First-principles data

Formula & Space group & Method & net magnetization [μB per atom] \\
\hline
MgCr2S4 & Fd-3m & r²SCAN+rVV10 & 0.86 \\
elpasolite K2LiAlF6 & - & PBE & 0.00 \\